First-principles data

Within DFT-r2SCAN, CaMg5Ni2 (Immm, orthorhombic) is found to have an avg. Bader vol. (Ca) of 16.5 Å3, an avg. Bader vol. (Mg) of 10.8 Å3 and an avg. Bader vol. (Ni) of 47.5 Å3. Within DFT-r2SCAN, NbVMo (Imma) is found to have an avg. Bader vol. (Nb) of 16.4 Å3, an avg. Bader vol. (V) of 12.5 Å3 and an avg. Bader vol. (Mo) of 19.4 Å3. RbK2Cu3Sb2 (R-3m, rhombohedral) was studied in r2SCAN+rVV10, where its avg. Bader vol. (Rb) equals 29.8 Å3, its avg. Bader vol. (K) equals 21.4 Å3, its avg. Bader vol. (Cu) equals 22.3 Å3 and its avg. Bader vol. (Sb) equals 42.5 Å3. Within DFT-r2SCAN, TiCoNiGe (F-43m, cubic) is found to have an avg. Bader vol. (Ti) of 9.3 Å3, an avg. Bader vol. (Co) of 12.7 Å3, an avg. Bader vol. (Ni) of 12.6 Å3 and an avg. Bader vol. (Ge) of 15.0 Å3. Within DFT-r2SCAN, Ta3Nb (P4/mmm, tetragonal) is found to have an avg. Bader vol. (Ta) of 18.4 Å3 and an avg. Bader vol. (Nb) of 16.9 Å3. Within r2SCAN+U, Ni2NbBO6 (Pnma, orthorhombic) is found to have an avg. Bader vol. (Ni) of 8.8 Å3, an avg. Bader vol. (Nb) of 9.4 Å3, an avg. Bader vol. (B) of 1.2 Å3 and an avg. Bader vol. (O) of 11.6 Å3. Within DFT-r2SCAN, SrCaGa (I4mm, tetragonal) is found to have an avg. Bader vol. (Sr) of 26.2 Å3, an avg. Bader vol. (Ca) of 22.2 Å3 and an avg. Bader vol. (Ga) of 52.5 Å3. Within DFT-r2SCAN, CsKAuH3 (P63/mmc, hexagonal) is found to have an avg. Bader vol. (Cs) of 39.4 Å3, an avg. Bader vol. (K) of 23.4 Å3, an avg. Bader vol. (Au) of 35.2 Å3 and an avg. Bader vol. (H) of 12.5 Å3.